Computed values

(10-10)-oriented Cu4Mn3Ge2 surface (space group P-62m), thickness t = 12.0 Å by HISS => net magnetic moment 1.39 μB per atom
Pt8Ni (space group I4/mmm), (100) surface, 8.2 Å film by GAM (remark: doubtful) => net magnetic moment 0.41 μB per atom
(100)-oriented CrBO4 surface (space group I-4), thickness t = 4.6 Å by HSE => net magnetic moment 0.17 μB per atom
TiFePt2 (space group I4/mmm) by HSE => net magnetic moment 0.80 μB per atom